Calculated properties

When atomic I adsorbate on Si-terminated tetragonal WSi2(112) with a preadsorbed I density of 5.6 per nm² (1.24 nm² cell) is calculated with rev-vdW-DF2 (remark: the surface itself rearranges; the layer rearranges into a higher form than its reference, and a lower one may exist; the layer has a lower arrangement that the search missed; may include a further rebuilding of the surface), the shortest bond from adsorbate I to surface Si is 2.50 Å.